LAK on r2SCAN geometries predicts that an O atom (bonded to 1 In and 2 Ga at 1.84 to 2.15 Å) in amorphous In-Ga-Zn oxide (In:Ga:Zn = 10:1:1) (defect-free, quenched sample 4) (remark: such values missed their lab check; a learned potential made the glass) has a quadrupole coupling C_Q of ¹⁷O of 4.91 MHz.
LAK on r2SCAN geometries predicts that an O atom (bonded to 2 In and 1 Zn; 3.70 Å from the defect) at interstitial H (charge -1; as a hydroxyl; nearest metals Ga at 2.4 Å, Zn at 2.6 Å, In at 2.8 Å, Zn at 3.3 Å and Zn at 3.4 Å) in low-density amorphous InGaZnO₄ (4.75 g/cm³) (remark: such values missed their lab check; a learned potential made the glass; metals trap two of the electrons, and in HSE06 such forms are almost never as stable as charge +1; includes a lasting rearrangement of the glass) has a quadrupole coupling C_Q of ¹⁷O of 2.46 MHz.
HSE06 on r2SCAN geometries gives an O atom (bonded to 2 In and 1 Ga; 3.26 Å from the defect) at an O vacancy holding one H (charge +1; as H on metal; the missing O was bonded to 3 In and 1 Zn; nearest metals Zn at 1.9 Å, In at 2.1 Å, In at 2.5 Å, In at 2.6 Å and Zn at 3.5 Å) in a-In–Ga–Zn–O with cation ratio In:Ga:Zn = 2:1:1 (remark: such values missed their lab check; a learned potential made the glass) a quadrupole coupling C_Q of ¹⁷O of 5.13 MHz.
HSE06 on r2SCAN geometries gives an O atom (bonded to 3 In and 1 Ga; 3.06 Å from the defect) at interstitial H (charge -1; as H on metal; nearest metals In at 1.8 Å, Ga at 2.1 Å, In at 2.3 Å, Ga at 3.3 Å and In at 3.4 Å) in amorphous oxide of In and Ga in the atomic ratio 1:1 (remark: such values missed their lab check; a learned potential made the glass; usually not the lowest form at this charge; the sign means little, as η is near 1) a quadrupole coupling C_Q of ¹⁷O of 1.81 MHz.
HSE06 on r2SCAN geometries gives an O atom (bonded to 1 In, 1 Ga and 2 Zn at 1.85 to 2.35 Å) in amorphous In-Ga-Zn oxide (In:Ga:Zn = 1:3:6) (defect-free, quenched sample 1) (remark: such values missed their lab check; a learned potential made the glass) a quadrupole coupling C_Q of ¹⁷O of -2.84 MHz.
LAK on r2SCAN geometries predicts that an O atom (neighbours In at 2.09 Å (which has 5 O), In at 2.18 Å (5 O), In at 2.29 Å (5 O), In at 2.45 Å (7 O); 2.47 Å from the defect) at an O vacancy holding one H (charge +1; as H on metal; the missing O was bonded to 3 In; nearest metals In at 1.6 Å, In at 2.2 Å, In at 2.4 Å, In at 3.1 Å and In at 3.8 Å) in amorphous In₂O₃ (a-In₂O₃) (remark: such values missed their lab check; a learned potential made the glass; includes a lasting rearrangement of the glass) has a quadrupole coupling C_Q of ¹⁷O of 2.86 MHz and a field-gradient asymmetry η of 0.30.
r2SCAN meta-GGA predicts that an O atom (bonded to 3 In and 1 Ga; 3.03 Å from the defect) at interstitial H (charge +1; as a hydroxyl; nearest metals Ga at 2.5 Å, Ga at 2.6 Å, Ga at 2.6 Å, In at 2.8 Å and In at 2.9 Å) in amorphous oxide of In and Ga in the atomic ratio 2:1 (remark: such values missed their lab check; a learned potential made the glass) has a quadrupole coupling C_Q of ¹⁷O of -2.87 MHz and a field-gradient asymmetry η of 0.42.
LAK on r2SCAN geometries predicts that an O atom (bonded to 2 In and 2 Zn at 2.03 to 2.22 Å) in amorphous oxide of In and Zn in the atomic ratio 1:1 (defect-free, quenched sample 4) (remark: such values missed their lab check; a learned potential made the glass) has a quadrupole coupling C_Q of ¹⁷O of 1.75 MHz.
LAK on r2SCAN geometries predicts that an O atom (bonded to 1 In and 3 Zn; 2.61 Å from the defect) at interstitial H (charge -1; as H on metal; nearest metals Zn at 1.6 Å, In at 2.1 Å, Zn at 2.6 Å, Zn at 3.2 Å and Zn at 3.2 Å) in amorphous oxide of In and Zn in the atomic ratio 1:5 (remark: such values missed their lab check; a learned potential made the glass; usually not the lowest form at this charge) has a quadrupole coupling C_Q of ¹⁷O of -1.62 MHz.
LAK on r2SCAN geometries gives an O atom (bonded to 3 In; 2.97 Å from the defect) at interstitial H (charge -1; as a hydroxyl; nearest metals Zn at 2.5 Å, In at 2.7 Å, In at 2.8 Å, Ga at 2.9 Å and Zn at 2.9 Å) in a-In–Ga–Zn–O with cation ratio In:Ga:Zn = 2:2:1 (remark: such values missed their lab check; a learned potential made the glass; it may ionize in a larger cell; metals trap two of the electrons, and in HSE06 such forms are almost never as stable as charge +1; includes a lasting rearrangement of the glass) a quadrupole coupling C_Q of ¹⁷O of 5.53 MHz.
LAK on r2SCAN geometries gives an O atom (bonded to 3 In and 1 Zn; 2.76 Å from the defect) at interstitial H (charge -1; as H on metal; nearest metals In at 1.8 Å, In at 2.1 Å, Zn at 2.6 Å, Ga at 3.1 Å and In at 3.2 Å) in a-In–Ga–Zn–O with cation ratio In:Ga:Zn = 3:1:2 (remark: such values missed their lab check; a learned potential made the glass; usually not the lowest form at this charge; the sign means little, as η is near 1) a quadrupole coupling C_Q of ¹⁷O of -1.54 MHz.
r2SCAN meta-GGA predicts that an O atom (bonded to 3 Ga; 3.53 Å from the defect) at interstitial H (charge -1; as a hydroxyl; nearest metals Zn at 2.4 Å, Ga at 2.4 Å, Ga at 2.9 Å, Ga at 3.1 Å and Ga at 3.6 Å) in amorphous oxide of Ga and Zn in the atomic ratio 5:1 (remark: such values missed their lab check; a learned potential made the glass; metals trap two of the electrons, and in HSE06 such forms are almost never as stable as charge +1; includes a lasting rearrangement of the glass) has a quadrupole coupling C_Q of ¹⁷O of 5.59 MHz and a field-gradient asymmetry η of 0.59.